Computed values

DFT-r2SCAN gives orthorhombic Na9PSb2 (Immm) (remark: doubtful: it includes the strain energy of another functional's geometry) an enthalpy of mixing ΔH_mix from the Fm-3m end members Na3P and Na3Sb of 3.593 meV/atom.

PET-MAD-S 1.6 (machine-learned potential) gives orthorhombic Na9P2Sb (Immm) (remark: doubtful: the cell and its end members may not have kept one structure) an enthalpy of mixing ΔH_mix from the Fm-3m end members Na3P and Na3Sb of 8.554 meV/atom.